Relaxed structures from a DFT study of the gas-phase oxidative addition Rh(acac) + GeH4 → RhH(GeH3)(acac); acac: acetylacetonate

They can include metastable forms and fragments. Learned potentials proposed many of the starting structures.

A free molecule (5 C, 1 Ge, 11 H, 2 O and 1 Rh atoms, singlet), relaxed in ωB97X-D3(BJ):
20
pbc="F F F"
Rh 1.605 0.756 -0.791
C -1.976 2.519 0.863
H -2.786 2.1 1.475
H -1.506 3.358 1.398
H -2.394 2.921 -0.073
C -0.916 1.498 0.525
O 0.051 1.928 -0.176
C -1.054 0.175 0.991
H -1.944 -0.055 1.576
C -0.146 -0.875 0.79
C -0.441 -2.236 1.372
H -1.385 -2.254 1.931
H 0.386 -2.53 2.037
H -0.484 -2.973 0.556
O 0.964 -0.831 0.152
Ge 2.21 -0.669 -2.578
H 2.965 -1.981 -2.298
H 2.997 0.121 -3.648
H 0.832 -1.052 -3.168
H 3.021 0.081 -0.933
